r2SCAN+U run on CaFeF₄ (calcium iron fluoride) (No. 140) finished: formation energy per atom = -3.35 eV atom⁻¹
r2SCAN run on Ca₂LaNbO₆ (calcium lanthanum niobium oxide) (No. 7) finished: formation energy per atom = -3.37 eV atom⁻¹
r2SCAN run on NaCuScCl5 (C2/c) finished: formation energy per atom = -1.87 eV atom⁻¹
r2SCAN run on Ba-Sr-Ca compound Ba₁₂SrCa₆ (No. 148) finished: formation energy per atom = 0.04 eV atom⁻¹
r2SCAN run on Sc3InB4 (Pmmm) finished: formation energy per atom = -0.74 eV atom⁻¹
r2SCAN+U run on NaCu(SO4)F (C2/c) finished: formation energy per atom = -1.77 eV atom⁻¹
r2SCAN run on NaCaLuH₆ (sodium calcium lutetium hydride) (No. 174) finished: formation energy per atom = -0.61 eV atom⁻¹
r2SCAN run on La8CoNi2Rh (P2/m) finished: formation energy per atom = -0.21 eV atom⁻¹
r2SCAN run on ordered Ba₀.₅Sr₀.₅In₂ (No. 44) finished: formation energy per atom = -0.62 eV atom⁻¹
r2SCAN run on Sc-Pd-Cu-Ga compound Sc₄PdCuGa₂ (No. 166) finished: formation energy per atom = -0.64 eV atom⁻¹
r2SCAN run on Hf-V-Ru compound HfV₄Ru₅ (No. 123) finished: formation energy per atom = -0.37 eV atom⁻¹
r2SCAN run on Ta-V-Ru compound Ta₂VRu (No. 123) finished: formation energy per atom = -0.34 eV atom⁻¹
r2SCAN+U run on NaIn2UBr6 (R3) finished: formation energy per atom = -1.37 eV atom⁻¹
r2SCAN+rVV10 run on Cs₆HF₅ (No. 12) finished: formation energy per atom = -2.48 eV atom⁻¹
r2SCAN+rVV10 run on RbCu₂TaSe₄ (rubidium copper tantalum selenide) (No. 40) finished: formation energy per atom = -0.85 eV atom⁻¹
r2SCAN run on Ca-Y-Ga compound Ca₂YGa₈ (No. 71) finished: formation energy per atom = -0.56 eV atom⁻¹
r2SCAN+U run on RbUMoO₆ (rubidium uranium molybdenum oxide) (No. 74) finished: formation energy per atom = -2.55 eV atom⁻¹
r2SCAN run on CuAmW₂O₈ (copper americium tungsten oxide) (No. 2) finished: formation energy per atom = -2.34 eV atom⁻¹
r2SCAN run on Sr-Mg-In compound SrMgIn₆ (No. 123) finished: formation energy per atom = -0.23 eV atom⁻¹
r2SCAN run on Zr2TaCo2 (Immm) finished: formation energy per atom = -0.15 eV atom⁻¹
r2SCAN+U run on CrF₃ (chromium fluoride) (No. 221) finished: formation energy per atom = -3.01 eV atom⁻¹; vs experimental value: CrF3 (R-3c): formation enthalpy = -1110 kJ/mol (298 K)
r2SCAN run on HfAuSi (hafnium gold silicide) (No. 63) finished: formation energy per atom = -0.54 eV atom⁻¹
r2SCAN+rVV10 run on Hg₃UCl₆ (mercury uranium chloride) (No. 15) finished: formation energy per atom = -1.36 eV atom⁻¹
r2SCAN run on Ag2Au4Sb (I4/mmm) finished: formation energy per atom = 0.06 eV atom⁻¹
r2SCAN run on Sr-Ca-Pt compound Sr₂Ca₆Pt (No. 225) finished: formation energy per atom = -0.28 eV atom⁻¹
r2SCAN+rVV10 run on La₂Se₂S (No. 72) finished: formation energy per atom = -2.32 eV atom⁻¹
r2SCAN+rVV10 run on CsPbBiI₆ (cesium lead bismuth iodide) (No. 149) finished: formation energy per atom = -0.84 eV atom⁻¹
r2SCAN run on CuNbO₃ (copper niobium oxide) (No. 148) finished: formation energy per atom = -2.07 eV atom⁻¹
r2SCAN run on NbAsO₄ (No. 33) finished: formation energy per atom = -2.18 eV atom⁻¹
r2SCAN+rVV10 run on Na₂AgPmBr₆ (sodium silver promethium bromide) (No. 146) finished: formation energy per atom = -1.64 eV atom⁻¹
r2SCAN run on LaNiGa (Pnma) finished: formation energy per atom = -0.57 eV atom⁻¹
r2SCAN run on Mn3Al2Ge (Cmmm) finished: formation energy per atom = -0.25 eV atom⁻¹